Relaxed structures from a DFT study of these cases:
- W on Ga's site with added H near the interface of amorphous SiO2 on amorphous InGaZnO4
- W on Ga's site near the interface of amorphous SiO2 on amorphous InGaZnO4

They can include metastable forms and reference structures, such as a clean host or a free molecule. Learned potentials proposed many of the starting structures, and made any amorphous part.

A periodic cell (Ga19HIn20O150Si35WZn20, charge +2, net moment 2 μB), relaxed in r2SCAN:
246
Lattice="11 0 0 0 11 0 0 0 26.3236" pbc="T T T"
O 6.884 4.564 0.014
Si 9.331 10.112 0.114
O 4.739 10.293 0.102
O 7.637 9.986 0.184
O 6.718 1.911 0.411
O 9.773 0.577 0.485
Zn 0.466 5.806 0.546
O 1.56 7.491 0.509
Zn 8.845 2.173 0.589
O 4.643 3.776 0.582
Ga 6.286 0.172 0.726
O 2.16 2.508 0.729
O 2.081 10.413 0.825
In 5.404 5.821 0.924
O 9.564 6.058 0.979
O 6.609 7.516 1.174
O 10.016 9.063 1.18
In 8.618 7.599 1.851
Ga 0.932 8.764 1.857
Zn 3.027 3.885 1.955
O 9.079 3.302 2.141
In 1.919 1.022 2.194
O 1.104 4.768 2.165
O 6.076 10.804 2.498
O 4.321 5.434 2.695
Zn 4.652 9.388 2.662
Ga 10.724 3.656 2.824
O 2.767 8.472 2.809
O 0.019 7.532 3.093
O 6.01 2.868 3.173
O 0.746 10.26 3.163
O 0.482 2.063 3.31
O 3.538 10.95 3.335
O 3.166 2.557 3.442
Zn 7.875 2.558 3.402
O 8.166 8.552 3.639
Zn 3.693 7.013 3.745
Ga 5.574 4.537 3.786
Zn 0.868 5.952 3.823
Zn 7.488 10.329 3.804
O 7.041 5.65 3.9
In 5.07 1.217 4.012
Ga 2.286 9.831 4.112
O 8.565 0.915 4.162
O 5.159 8.251 4.283
O 10.412 4.596 4.464
In 10.647 0.648 4.598
Zn 6.869 7.428 4.812
In 9.97 8.217 4.76
O 2.43 6.173 4.961
Ga 2.559 2.217 5.154
In 8.453 4.971 5.343
O 6.28 10.919 5.284
O 1.714 0.586 5.411
O 4.802 4.596 5.466
O 7.337 3.206 5.574
O 2.584 9.047 5.703
O 10.099 9.987 5.741
O 4.243 1.856 5.914
O 8.601 6.986 5.864
Zn 5.144 9.356 5.938
O 0.192 7.139 6.14
O 10.142 1.925 6.242
Zn 10.913 3.716 6.24
In 7.959 1.238 6.283
O 1.908 3.574 6.293
Ga 3.191 4.988 6.284
Ga 1.937 7.524 6.486
Ga 5.718 3.542 6.726
O 6.206 7.984 7.033
In 2.052 10.532 7.237
O 9.501 4.799 7.279
O 3.079 6.411 7.449
Ga 9.971 6.689 7.482
O 4.273 10.172 7.493
Ga 4.578 1.003 7.649
O 6.2 1.869 7.551
Zn 9.912 9.969 7.65
O 6.624 4.914 7.719
O 7.93 10.685 7.849
O 4.072 3.927 7.932
Ga 7.482 8.85 8.013
Zn 10.498 1.75 8.233
O 1.669 8.657 8.204
O 2.82 1.269 8.312
Zn 5.594 6.554 8.316
O 9.216 8.219 8.295
O 0.328 0.019 8.387
O 8.62 2.204 8.396
Ga 2.485 3.071 8.484
Ga 8.019 3.974 8.574
O 0.659 3.286 8.81
O 0.319 6.225 8.787
Ga 7.091 1.202 9.234
In 2.258 6.959 9.377
O 5.176 0.63 9.605
Ga 10.774 4.709 9.626
O 4.38 7.574 9.587
In 4.78 9.573 9.554
Zn 5.042 3.954 9.836
O 6.826 8.889 9.76
Zn 0.873 9.597 9.828
O 6.772 3.096 9.87
O 8.935 4.907 9.911
O 3.287 3.061 10.294
O 6.128 5.802 10.499
O 3.21 5.648 10.7
O 2.918 10.072 10.672
O 10.346 10.246 10.816
O 7.748 0.526 10.87
In 3.234 1.095 10.869
In 8.425 9.46 10.957
O 1.29 8.008 11.065
Ga 7.859 5.746 11.208
O 0.473 4.914 11.34
Ga 4.665 6.59 11.323
O 9.764 2.453 11.381
Zn 2.304 4.172 11.538
Ga 10.603 0.85 11.714
In 7.72 2.531 11.716
O 8.841 7.247 11.688
O 1.32 1.527 11.873
O 5.7 2.427 12.299
O 4.616 8.371 12.286
In 0.218 6.801 12.367
In 2.51 8.979 12.513
Zn 10.438 3.806 12.589
O 7.667 4.521 12.58
O 3.613 0.995 13.015
O 7.693 9.389 13.015
O 4.589 5.63 13.098
O 10.005 0.034 13.347
O 2.229 6.846 13.422
Si 5.091 1.486 13.489
O 2.443 4.111 13.488
O 5.95 0.06 13.582
Zn 8.647 7.721 13.617
O 10.495 8.362 13.637
W 5.8 9.109 13.571
Zn 8.034 0.207 13.698
O 10.204 5.49 13.658
O 1.425 10.154 13.823
In 1.867 1.935 13.92
In 6.023 4.126 13.882
Si 3.123 5.551 13.901
O 8.207 2.073 14.01
O 10.848 2.672 14.113
Si 10.862 9.864 14.129
O 6.585 7.667 14.537
O 5.141 2.443 14.755
O 3.93 8.937 14.831
H 3.57 8.032 14.902
Si 9.47 2.514 14.964
Si 9.786 5.401 15.216
O 8.663 6.613 15.421
O 9.093 3.988 15.546
O 3.452 5.687 15.498
O 6.394 5.193 15.551
Si 7.027 6.608 15.736
O 10.306 9.975 15.662
O 2.157 1.892 15.886
O 0.059 5.656 16.142
O 9.725 1.498 16.184
O 5.335 10.568 16.255
Si 4.021 9.658 16.391
O 7.864 10.737 16.453
Si 9.479 10.968 16.64
O 2.685 10.442 16.721
O 4.394 3.695 17.007
Si 3.604 5.082 17.02
O 6.69 7.288 17.146
Si 2.423 1.014 17.178
Si 6.492 0.146 17.256
O 6.28 1.734 17.419
O 4.301 8.449 17.371
O 2.105 4.914 17.617
Si 0.588 5.475 17.657
Si 4.942 2.516 17.95
O 3.749 1.423 18.032
O 4.484 6.034 18.006
Si 5.335 7.393 18.046
O 1.18 1.063 18.194
O 9.915 10.74 18.163
O 0.569 6.965 18.29
O 10.596 4.496 18.48
O 6.429 10.419 18.694
Si 10.866 0.728 19.05
O 9.978 2.054 19.318
O 5.337 3.121 19.399
O 5.848 7.971 19.467
O 2.592 8.019 19.65
Si 10.32 3.559 19.779
Si 1.122 7.343 19.754
Si 5.887 9.545 19.948
O 4.342 9.88 20.305
O 0.284 0.025 20.426
O 3.108 4.031 20.414
O 0.146 8.393 20.495
O 1.248 5.979 20.596
O 0.653 3.452 20.677
Si 4.687 3.863 20.669
O 9.12 4.16 20.707
O 5.26 5.369 20.878
Si 3.314 8.782 20.893
Si 1.75 4.536 21.103
Si 0.596 9.726 21.32
O 6.738 9.816 21.275
O 2.168 9.58 21.7
O 4.035 7.643 21.804
O 4.942 3.009 22.015
Si 5.016 6.393 22.108
Si 8.819 3.993 22.291
O 7.52 3.075 22.527
O 6.476 6.961 22.46
O 1.928 4.673 22.695
O 10.812 9.846 22.703
Si 6.75 10.398 22.81
O 6.067 0.859 22.89
O 8.888 8.069 22.874
Si 6.096 2.458 23
O 10.155 3.425 22.999
O 8.552 5.43 23.061
O 8.326 10.637 23.138
Si 7.854 6.902 23.257
O 4.381 5.533 23.353
Si 9.434 9.506 23.427
Si 2.921 5.037 23.902
O 6.068 9.392 23.852
O 5.767 2.92 24.523
Si 10.567 3.426 24.571
O 2.354 6.333 24.716
O 0.73 2.334 24.822
O 2.968 3.681 24.803
O 7.581 6.945 24.868
O 9.73 9.466 25.007
O 2.983 0.907 25.146
O 2.835 9.083 25.073
O 10.907 4.913 25.173
O 9.122 3.164 25.308
Si 2.238 2.356 25.433
In 8.712 5.261 25.631
In 6.172 8.468 25.641
Si 2.754 7.566 25.691
Si 3.143 10.461 25.909
Si 5.945 3.232 26.097
O 4.308 7.275 26.166

A periodic cell (Ga19HIn20O150Si35WZn20), relaxed in r2SCAN:
246
Lattice="11 0 0 0 11 0 0 0 26.3236" pbc="T T T"
Si 9.315 10.101 0.118
O 7.624 9.998 0.179
O 6.718 1.917 0.379
O 9.773 0.568 0.467
O 4.636 3.772 0.547
O 1.537 7.499 0.51
Zn 8.835 2.164 0.584
Zn 0.448 5.793 0.58
Ga 6.266 0.182 0.708
O 2.145 2.525 0.698
O 2.135 10.464 0.784
In 5.393 5.819 0.921
O 9.544 6.024 0.995
O 6.651 7.476 1.123
O 9.989 9.036 1.169
In 8.627 7.57 1.904
Ga 0.891 8.705 1.916
Zn 2.976 3.894 1.955
In 1.875 1.011 2.166
O 9.029 3.243 2.165
O 1.044 4.741 2.188
O 6.005 10.787 2.459
O 4.273 5.417 2.658
Zn 4.57 9.386 2.704
O 2.673 8.459 2.838
Ga 10.67 3.618 2.853
O 5.966 2.85 3.127
O 10.926 7.469 3.09
O 0.709 10.259 3.099
O 0.446 2.028 3.326
O 3.468 10.93 3.331
O 3.114 2.54 3.407
Zn 7.827 2.502 3.447
Zn 3.627 6.993 3.745
O 8.14 8.561 3.661
Ga 5.525 4.514 3.763
Zn 7.364 10.294 3.83
O 6.986 5.631 3.874
Zn 0.768 5.9 3.919
In 4.992 1.219 3.975
O 8.529 0.827 4.18
O 5.109 8.215 4.241
Ga 2.195 9.855 4.165
O 10.337 4.516 4.495
In 10.603 0.598 4.617
In 9.922 8.166 4.797
O 2.397 6.119 4.935
Zn 6.805 7.402 4.853
Ga 2.493 2.201 5.124
O 6.118 10.901 5.232
O 1.709 0.544 5.383
O 4.738 4.577 5.432
In 8.374 4.942 5.352
O 7.271 3.152 5.515
O 2.585 8.983 5.704
O 10.631 9.818 5.729
O 8.545 6.953 5.821
O 4.189 1.885 5.877
Zn 5.034 9.312 5.937
O 0.161 6.958 6.088
In 7.883 1.235 6.303
O 10.081 1.821 6.292
O 1.827 3.543 6.252
Zn 10.827 3.622 6.333
Ga 3.128 4.955 6.282
Ga 1.86 7.491 6.511
Ga 5.62 3.505 6.697
O 6.192 7.931 6.935
In 1.905 10.447 7.249
O 9.416 4.762 7.268
O 8.139 10.432 7.275
O 6.096 1.826 7.527
O 2.984 6.359 7.45
Ga 10.007 6.586 7.515
O 4.187 10.144 7.496
Ga 4.44 0.979 7.595
O 6.591 4.892 7.604
Zn 9.968 9.834 7.557
O 3.961 3.852 7.882
Ga 7.521 8.806 7.878
O 2.668 1.214 8.193
O 9.224 8.095 8.241
O 1.523 8.573 8.191
Zn 10.298 1.609 8.335
Zn 5.716 6.567 8.336
O 8.435 2.186 8.395
Ga 2.331 2.997 8.412
O 0.234 10.928 8.507
Ga 7.949 4.007 8.567
O 0.497 3.205 8.685
O 0.363 6.12 8.79
Ga 6.753 1.489 9.339
In 2.31 6.934 9.416
O 4.384 7.58 9.485
O 6.794 9.192 9.517
O 4.971 0.749 9.566
In 4.748 9.608 9.554
Ga 10.791 4.625 9.662
Zn 4.775 3.992 9.817
O 6.582 3.308 9.878
O 8.96 4.76 9.929
Zn 0.458 9.358 9.885
O 3.034 2.973 10.226
O 6.418 6.134 10.368
O 3.567 5.492 10.604
O 7.58 0.764 10.796
In 3.053 1.018 10.848
O 3.103 9.985 10.845
O 9.979 10.177 10.825
O 1.357 8.01 11.052
Ga 7.992 5.733 11.236
Ga 4.885 6.684 11.213
In 7.909 9.701 11.24
O 0.616 4.865 11.293
O 9.748 2.417 11.458
Zn 2.456 4.203 11.594
Ga 10.413 0.715 11.744
O 9.186 7.029 11.659
In 7.71 2.613 11.801
O 1.18 1.255 11.881
O 4.897 8.269 12.196
O 5.63 2.572 12.31
In 0.229 6.808 12.345
Zn 10.708 3.698 12.588
O 7.605 4.561 12.616
In 2.764 8.951 12.71
O 3.596 1.01 12.948
O 4.678 5.665 13.188
O 6.089 0.164 13.287
O 2.29 6.901 13.343
Zn 8.538 7.878 13.304
Si 5.093 1.46 13.405
O 9.822 10.938 13.429
O 2.494 4.199 13.483
W 6.148 9.121 13.471
O 10.43 5.367 13.653
O 10.444 8.316 13.702
O 1.336 10.17 13.849
Si 3.149 5.617 13.905
In 1.757 1.429 13.952
In 5.998 4.018 13.969
H 5.469 6.587 13.966
O 10.93 2.544 14.109
O 8.252 2.13 14.153
Si 10.773 9.814 14.184
Zn 7.915 0.257 14.254
O 4.219 9.351 14.424
O 6.124 7.204 14.478
O 7.536 9.311 14.597
O 5.167 2.28 14.772
Si 9.586 2.538 15.021
Si 9.831 5.46 15.133
O 8.578 6.552 15.134
O 3.439 5.752 15.499
O 9.297 4.018 15.608
O 6.507 4.936 15.689
Si 7.016 6.424 15.652
O 10.352 9.99 15.759
O 2.147 1.861 15.87
Si 4.206 9.737 16.022
O 10.97 5.928 16.163
O 5.473 10.725 16.226
O 9.91 1.543 16.258
O 2.855 10.44 16.541
O 7.965 10.976 16.564
Si 9.592 0.033 16.732
O 4.285 3.776 17.033
Si 3.555 5.199 17.019
O 4.478 8.468 16.965
Si 2.528 0.946 17.111
O 6.792 7.188 17.052
Si 6.531 0.325 17.275
O 6.322 1.917 17.415
O 2.048 5.092 17.621
Si 0.53 5.653 17.639
Si 5.392 7.475 17.84
Si 4.931 2.606 17.916
O 3.821 1.432 17.979
O 4.47 6.156 17.972
O 1.335 0.896 18.204
O 0.509 7.114 18.335
O 9.998 10.761 18.259
O 10.57 4.64 18.47
O 6.462 10.627 18.73
Si 0 0.756 19.072
O 10.155 2.128 19.23
O 5.848 8.12 19.262
O 5.309 3.184 19.386
O 2.594 8.158 19.612
Si 10.357 3.642 19.725
Si 1.127 7.481 19.761
Si 5.905 9.638 19.874
O 4.373 9.969 20.294
O 3.126 4.168 20.423
O 0.359 0.161 20.523
O 0.171 8.53 20.531
O 1.286 6.133 20.627
O 0.669 3.601 20.656
Si 4.697 3.927 20.66
O 9.111 4.131 20.662
O 5.329 5.406 20.881
Si 3.352 8.863 20.866
Si 1.763 4.674 21.098
O 6.755 9.796 21.232
Si 0.656 9.83 21.377
O 4.074 7.69 21.733
O 2.229 9.64 21.734
O 4.933 3.041 21.994
Si 5.045 6.446 22.086
Si 8.817 4.004 22.249
O 6.497 7.02 22.45
O 7.513 3.097 22.506
O 1.917 4.755 22.695
O 6.082 0.865 22.813
O 8.935 8.094 22.837
O 10.865 9.907 22.762
Si 6.774 10.401 22.756
Si 6.09 2.464 22.962
O 10.143 3.442 22.981
O 8.563 5.459 22.979
O 8.353 10.657 23.076
Si 7.892 6.931 23.219
O 4.381 5.596 23.328
Si 9.456 9.533 23.415
O 6.119 9.409 23.828
Si 2.929 5.086 23.894
O 5.756 2.895 24.491
Si 10.562 3.454 24.553
O 2.366 6.364 24.729
O 0.737 2.37 24.784
O 2.974 3.715 24.77
O 7.624 6.962 24.828
O 9.695 9.467 25
O 2.988 0.946 25.083
O 2.824 9.101 25.053
O 10.896 4.943 25.156
O 9.13 3.175 25.308
Si 2.243 2.387 25.403
In 8.704 5.278 25.63
In 6.195 8.481 25.628
Si 2.746 7.6 25.709
Si 3.16 10.499 25.857
Si 5.936 3.231 26.064
O 4.301 7.314 26.191
O 6.862 4.575 26.274
O 4.767 10.325 26.307

A periodic cell (Ga19HIn20O150Si35WZn20, charge +4), relaxed in r2SCAN:
246
Lattice="11 0 0 0 11 0 0 0 26.3236" pbc="T T T"
O 6.914 4.58 0.027
Si 9.395 10.14 0.088
O 4.774 10.323 0.103
O 7.7 10.001 0.19
O 9.859 0.598 0.46
O 6.778 1.935 0.462
Zn 8.924 2.18 0.488
Zn 0.5 5.863 0.472
O 1.602 7.536 0.494
O 4.675 3.783 0.6
Ga 6.34 0.182 0.713
O 2.157 2.531 0.703
O 2.124 10.421 0.812
In 5.42 5.846 0.89
O 9.6 6.118 0.925
O 6.582 7.573 1.174
O 10.081 9.104 1.167
In 8.614 7.669 1.72
Ga 0.992 8.824 1.812
Zn 3.066 3.907 1.909
O 9.191 3.369 2.005
O 1.174 4.824 2.106
In 1.977 1.048 2.162
O 6.114 10.825 2.493
Zn 4.679 9.426 2.625
Ga 10.806 3.706 2.748
O 4.361 5.484 2.685
O 2.843 8.517 2.808
O 0.138 7.588 3.075
O 0.808 10.324 3.139
Zn 7.92 2.622 3.159
O 6.065 2.923 3.174
O 0.576 2.142 3.305
O 3.571 10.989 3.35
O 3.231 2.598 3.415
O 8.219 8.591 3.545
Zn 0.973 5.994 3.739
Zn 3.744 7.051 3.734
Ga 5.613 4.591 3.762
O 7.113 5.674 3.796
Zn 7.588 10.393 3.757
O 8.599 1.044 4.041
In 5.118 1.256 3.955
Ga 2.324 9.859 4.113
O 5.212 8.291 4.306
O 10.479 4.642 4.408
In 10.683 0.708 4.503
Zn 6.931 7.46 4.6
In 10.003 8.215 4.678
O 2.475 6.212 4.962
Ga 2.586 2.234 5.112
In 8.539 5.041 5.242
O 6.379 10.993 5.267
O 1.713 0.637 5.459
O 4.868 4.707 5.462
O 9.929 10.056 5.525
O 7.392 3.353 5.579
O 2.519 9.099 5.722
O 4.295 1.904 5.85
O 8.591 7.043 5.847
Zn 5.305 9.393 5.922
In 7.976 1.361 6.147
O 0.197 7.165 6.106
O 10.156 1.949 6.199
Zn 10.956 3.741 6.152
O 1.948 3.59 6.285
Ga 3.225 5.019 6.277
Ga 1.946 7.537 6.449
Ga 5.795 3.626 6.673
O 6.255 8.134 7.22
O 9.541 4.841 7.272
In 2.095 10.581 7.308
Ga 9.995 6.716 7.434
O 4.304 10.197 7.412
Zn 9.868 10.257 7.368
Ga 4.712 1.018 7.502
O 6.291 1.972 7.475
O 3.053 6.434 7.469
O 6.611 4.924 7.849
O 7.976 10.769 7.838
O 4.104 3.982 7.891
Ga 7.633 8.922 8.111
Zn 10.611 1.836 8.188
O 1.63 8.673 8.187
O 3.006 1.31 8.336
Zn 5.622 6.596 8.266
O 9.417 8.354 8.261
O 0.289 0.036 8.358
O 8.74 2.263 8.4
Ga 2.549 3.089 8.469
Ga 8.098 4.003 8.574
O 0.734 3.356 8.848
O 0.293 6.343 8.856
Ga 7.311 1.185 9.159
O 5.51 0.539 9.417
In 2.295 7.062 9.398
Zn 0.099 9.08 9.377
In 4.902 9.497 9.39
Zn 5.215 4.026 9.62
Ga 10.792 4.778 9.635
O 4.425 7.506 9.61
O 6.917 8.878 9.825
O 6.854 3.031 9.886
O 8.934 4.99 9.931
O 3.402 3.175 10.281
O 6.048 5.671 10.567
In 3.954 1.239 10.72
O 3.386 10.261 10.668
O 8.041 0.512 10.897
O 10.296 10.026 10.881
O 2.944 5.906 11.019
O 1.239 8.179 11.029
Ga 7.785 5.687 11.243
In 8.313 9.392 11.237
O 9.661 2.558 11.402
O 0.468 4.932 11.372
Ga 4.619 6.507 11.355
Zn 2.317 4.145 11.521
Ga 10.158 0.796 11.583
O 1.008 1.103 11.817
In 7.622 2.472 11.784
O 8.606 7.261 11.77
In 1.673 10.103 11.79
O 5.584 1.947 12.09
O 5.027 8.188 12.312
In 0.413 6.838 12.367
Zn 10.402 3.854 12.599
O 7.572 4.455 12.633
O 3.427 0.988 12.965
O 4.554 5.436 13.166
O 9.657 10.886 13.312
O 7.48 9.221 13.411
Si 4.926 1.334 13.455
O 2.378 3.914 13.466
O 10.171 5.581 13.639
O 10.529 8.34 13.645
O 2.146 6.588 13.713
Zn 8.719 7.614 13.67
O 5.715 10.857 13.666
W 5.588 8.932 13.795
In 1.643 1.668 13.904
O 1.214 10.34 13.87
In 6.07 4.083 14.04
Si 3.147 5.235 14.007
O 8.067 2.03 14.067
O 10.741 2.623 14.065
Si 10.688 9.887 14.139
Zn 7.817 0.109 14.18
H 2.006 7.08 14.535
O 5.162 2.365 14.633
O 6.217 7.527 14.787
O 4.035 9.075 14.789
Si 9.383 2.504 14.947
Si 9.759 5.418 15.201
O 8.563 6.607 15.396
O 9.055 4.004 15.488
O 3.452 5.436 15.569
O 6.414 5.061 15.741
O 10.186 9.95 15.684
O 2.214 1.784 15.83
Si 6.97 6.509 15.897
O 0.016 5.691 16.139
O 9.687 1.502 16.169
O 5.323 10.531 16.336
Si 4.003 9.603 16.396
O 7.81 10.783 16.388
Si 9.436 10.989 16.675
O 2.654 10.349 16.754
O 4.354 3.588 17.113
Si 3.556 4.964 17.134
Si 2.396 0.941 17.166
Si 6.466 0.117 17.324
O 6.71 7.168 17.316
O 4.323 8.335 17.286
O 6.242 1.694 17.504
O 2.027 4.848 17.655
Si 0.541 5.492 17.674
O 1.097 1.03 18.106
O 3.696 1.323 18.081
Si 4.887 2.421 18.075
O 4.424 5.965 18.074
Si 5.284 7.323 18.119
O 9.816 10.773 18.2
O 0.604 6.997 18.257
O 10.493 4.561 18.468
O 6.509 10.338 18.718
Si 10.825 0.76 19.05
O 9.957 2.099 19.29
O 5.296 3.027 19.509
O 5.767 7.948 19.522
O 2.619 8.068 19.625
Si 1.149 7.388 19.728
Si 10.266 3.607 19.771
Si 5.897 9.522 19.99
O 4.364 9.921 20.32
O 0.279 0.073 20.415
O 3.088 4.033 20.425
O 0.161 8.442 20.444
O 0.62 3.518 20.634
O 1.271 6.026 20.572
Si 4.656 3.855 20.737
O 9.063 4.19 20.697
O 5.243 5.363 20.89
Si 3.322 8.82 20.892
Si 1.73 4.573 21.094
Si 0.597 9.762 21.297
O 6.767 9.795 21.297
O 2.167 9.62 21.68
O 4.026 7.667 21.799
O 4.892 3.042 22.106
Si 5.007 6.414 22.106
Si 8.794 4.015 22.287
O 7.495 3.101 22.53
O 6.468 6.978 22.456
O 1.905 4.701 22.688
O 10.803 9.864 22.671
Si 6.758 10.415 22.818
O 6.068 0.873 22.859
O 10.16 3.453 22.944
O 8.881 8.084 22.872
Si 6.088 2.466 23.026
O 8.542 5.446 23.077
O 8.327 10.654 23.17
Si 7.845 6.922 23.259
O 4.367 5.565 23.354
Si 9.441 9.517 23.418
Si 2.908 5.064 23.89
O 6.049 9.425 23.854
Si 10.586 3.447 24.511
O 5.795 2.885 24.568
O 2.337 6.362 24.702
O 0.746 2.353 24.774
O 2.976 3.714 24.799
O 7.574 6.967 24.873
O 2.877 9.113 25.043
O 9.774 9.47 24.992
O 3.006 0.933 25.135
O 10.92 4.924 25.139
O 9.126 3.183 25.228
Si 2.246 2.379 25.404
In 8.734 5.272 25.6
In 6.162 8.49 25.62
Si 2.777 7.596 25.657
Si 3.18 10.486 25.884
Si 5.984 3.239 26.125
O 4.327 7.283 26.122

A periodic cell (Ga19HIn20O150Si35WZn20, charge +2, net moment 2 μB), relaxed in r2SCAN:
246
Lattice="11 0 0 0 11 0 0 0 26.3236" pbc="T T T"
O 6.899 4.586 0.018
Si 9.365 10.121 0.094
O 4.769 10.334 0.071
O 7.67 10.007 0.167
O 9.826 0.591 0.419
O 6.758 1.938 0.438
Zn 8.897 2.177 0.536
Zn 0.492 5.858 0.5
O 1.589 7.538 0.49
O 4.658 3.793 0.584
Ga 6.321 0.19 0.707
O 2.168 2.529 0.697
O 2.122 10.432 0.798
In 5.413 5.851 0.905
O 9.593 6.108 0.942
O 6.607 7.555 1.166
O 10.042 9.099 1.187
In 8.62 7.634 1.81
Ga 0.987 8.804 1.845
Zn 3.058 3.909 1.927
O 9.146 3.367 2.042
O 1.162 4.815 2.11
In 1.979 1.045 2.161
O 6.114 10.825 2.481
O 4.351 5.481 2.684
Zn 4.685 9.417 2.657
Ga 10.782 3.7 2.752
O 2.807 8.517 2.814
O 6.046 2.942 3.135
O 0.095 7.553 3.061
O 0.8 10.308 3.134
O 0.534 2.112 3.252
Zn 7.909 2.63 3.264
O 3.579 10.984 3.328
O 3.208 2.579 3.408
O 8.2 8.573 3.612
Zn 3.737 7.057 3.738
Ga 5.622 4.606 3.767
Zn 0.951 5.976 3.779
Zn 7.568 10.375 3.766
In 5.119 1.269 3.949
O 7.098 5.717 3.852
O 8.598 1.01 4.053
Ga 2.321 9.888 4.128
O 5.201 8.291 4.285
O 10.47 4.63 4.404
In 10.682 0.702 4.506
In 10.021 8.208 4.703
Zn 6.92 7.478 4.78
O 2.482 6.201 4.955
Ga 2.594 2.226 5.125
O 6.354 10.992 5.249
In 8.534 5.025 5.264
O 1.732 0.608 5.426
O 7.387 3.309 5.521
O 4.861 4.679 5.455
O 9.998 10.041 5.55
O 2.594 9.1 5.716
O 4.301 1.894 5.851
O 8.656 7.021 5.879
Zn 5.249 9.418 5.904
O 0.249 7.143 6.096
In 7.982 1.331 6.174
O 10.168 1.934 6.195
O 1.929 3.599 6.225
Zn 10.952 3.731 6.173
Ga 3.219 4.991 6.275
Ga 1.996 7.543 6.446
Ga 5.787 3.594 6.665
O 6.316 8.066 7.029
O 9.541 4.814 7.255
In 2.103 10.569 7.317
O 3.201 6.468 7.423
Ga 10.03 6.692 7.427
Zn 9.857 10.229 7.397
Ga 4.708 1.01 7.537
O 6.289 1.956 7.474
O 4.332 10.182 7.452
O 6.589 4.915 7.81
O 7.961 10.736 7.817
O 4.076 3.967 7.894
Zn 5.437 6.605 8.058
Ga 7.619 8.863 8.055
Zn 10.607 1.816 8.196
O 1.642 8.643 8.16
O 2.99 1.297 8.304
O 9.428 8.326 8.263
O 0.296 0.015 8.36
O 8.727 2.253 8.373
Ga 2.561 3.064 8.552
Ga 8.079 4.005 8.578
O 0.735 3.327 8.845
O 0.345 6.283 8.804
Ga 7.316 1.185 9.179
In 2.314 7.044 9.388
Zn 0.111 9.058 9.38
O 5.508 0.558 9.453
In 4.908 9.511 9.466
Zn 5.221 4.074 9.633
Ga 10.808 4.753 9.647
O 4.445 7.515 9.552
O 6.933 8.858 9.773
O 6.858 3.041 9.883
O 8.951 4.988 9.909
O 3.412 3.143 10.312
O 6.097 5.67 10.596
O 3.371 10.281 10.695
In 3.991 1.242 10.823
O 8.067 0.532 10.88
O 3.047 5.806 10.873
O 10.34 10.044 10.897
O 1.223 8.139 11.005
In 8.341 9.386 11.19
Ga 7.835 5.702 11.251
Ga 4.652 6.513 11.322
O 9.688 2.579 11.411
O 0.482 4.952 11.372
Zn 2.329 4.16 11.546
Ga 10.179 0.816 11.605
O 1.034 1.115 11.843
In 7.643 2.503 11.796
O 8.761 7.228 11.777
In 1.639 10.081 11.784
O 5.615 1.987 12.144
O 4.944 8.201 12.208
In 0.245 6.876 12.351
Zn 10.463 3.846 12.628
O 7.599 4.477 12.646
O 3.461 1.044 13.017
O 4.535 5.473 13.163
O 7.505 9.293 13.226
O 9.697 10.942 13.335
Si 4.962 1.382 13.53
O 2.342 3.975 13.486
O 2.139 6.637 13.63
O 10.193 5.54 13.665
Zn 8.608 7.692 13.711
O 10.463 8.363 13.679
W 5.573 8.96 13.662
O 5.735 10.931 13.764
In 1.646 1.651 13.919
O 1.221 10.314 13.877
In 6.061 4.166 14.031
Si 3.118 5.302 14
Zn 7.791 0.123 14.067
O 8.08 2.041 14.061
O 10.751 2.613 14.103
H 2.352 7.413 14.174
Si 10.682 9.901 14.157
O 5.168 2.457 14.672
O 6.391 7.588 14.697
O 3.995 9.008 14.801
Si 9.377 2.505 14.963
Si 9.762 5.414 15.218
O 8.61 6.611 15.442
O 9.05 4.002 15.511
O 3.44 5.481 15.566
O 6.408 5.13 15.742
O 10.187 9.976 15.704
O 2.194 1.782 15.852
Si 6.981 6.582 15.857
O 9.65 1.516 16.206
O 0.031 5.651 16.154
Si 3.98 9.563 16.342
O 5.271 10.54 16.367
O 7.784 10.767 16.408
Si 9.398 10.994 16.681
O 2.639 10.332 16.754
O 4.344 3.603 17.107
Si 3.573 4.996 17.119
Si 2.392 0.91 17.166
Si 6.432 0.107 17.316
O 6.709 7.24 17.286
O 4.291 8.371 17.356
O 6.228 1.691 17.503
O 2.057 4.883 17.686
Si 0.554 5.483 17.676
O 1.097 1.002 18.125
O 3.678 1.334 18.088
Si 4.873 2.424 18.052
O 4.462 5.973 18.067
Si 5.293 7.353 18.099
O 9.794 10.765 18.208
O 0.565 6.985 18.279
O 10.528 4.535 18.487
O 6.492 10.356 18.735
Si 10.817 0.734 19.048
O 9.961 2.079 19.313
O 5.283 3.027 19.495
O 5.778 7.942 19.53
O 2.59 8.05 19.642
Si 1.121 7.372 19.74
Si 10.281 3.585 19.78
Si 5.888 9.518 19.985
O 4.353 9.903 20.337
O 0.262 0.05 20.424
O 3.083 4.04 20.441
O 0.138 8.422 20.474
O 1.243 6.012 20.59
O 0.622 3.494 20.667
Si 4.653 3.847 20.725
O 9.073 4.172 20.702
O 5.251 5.35 20.893
Si 3.309 8.802 20.895
Si 1.722 4.567 21.108
Si 0.585 9.747 21.31
O 6.755 9.796 21.299
O 2.156 9.603 21.692
O 4.01 7.647 21.802
O 4.892 3.023 22.091
Si 5.004 6.403 22.102
Si 8.791 4.003 22.288
O 6.463 6.974 22.45
O 7.493 3.086 22.528
O 1.898 4.706 22.7
O 10.8 9.856 22.692
Si 6.75 10.402 22.821
O 6.065 0.863 22.881
O 8.878 8.073 22.861
Si 6.082 2.459 23.023
O 10.146 3.443 22.967
O 8.533 5.438 23.061
O 8.322 10.639 23.174
Si 7.84 6.912 23.251
O 4.37 5.554 23.353
Si 9.433 9.501 23.427
Si 2.91 5.064 23.895
O 6.047 9.403 23.851
Si 10.575 3.45 24.535
O 5.783 2.902 24.555
O 2.346 6.364 24.707
O 0.74 2.359 24.783
O 2.975 3.709 24.791
O 7.573 6.958 24.862
O 2.867 9.112 25.038
O 9.751 9.433 25.002
O 2.996 0.933 25.111
O 10.914 4.933 25.145
O 9.126 3.187 25.266
Si 2.244 2.378 25.404
In 8.725 5.277 25.621
In 6.176 8.491 25.634
Si 2.773 7.601 25.665
Si 3.174 10.49 25.874
Si 5.969 3.247 26.118
O 4.323 7.295 26.136
